DFT results

With DFT (r2SCAN), we obtain for SrCa3O4 in Cmmm a G of 74 GPa and a Young's modulus of elasticity of 181 GPa. With DFT (r2SCAN), we obtain for Hf2GaSb3 in #115 a G of 67 GPa and a Young's modulus of elasticity of 165 GPa.